Simulation summary

Compound & Symmetry & Case & Functional & Elastic strain energy [meV/atom] & σ$_{shear}$ [GPa] \\
\hline
rhombohedral GeMg$_{2}$O$_{6}$Sn & R3, rhombohedral & +0.75% shear deformation between [0001] and [11$\bar{2}$0] & PBE & 0.123 & 0.503 \\